DFT results

[HSE] ordered Mg0.5Cd0.5Se (space group I-42d, #122): calculated electronic band gap = 2.59 eV
[GGA-PBEsol] ordered Sn0.5Ge0.5Te0.25Se0.75 (space group Cm, #8): E_f = -0.29 eV per atom
[optB86b-vdW] ordered Ge1.5Si1.5N4 (space group R3, #146), neutral Ge vacancy, calculated in a cell of 28 atoms: calculated maximum gap around the Fermi energy = 2.394 eV, calculated occupied-unoccupied gap = 0.000 eV
[GGA-PBE] ordered Ta0.5Nb0.5 (space group P4/nmm, #129), Hf atom occupying a Ta lattice site (next to 4 Nb and 4 Ta), Hf doping level: 12.5%: N(E) within ~0.4 eV of EF = 1.394 states/eV per atom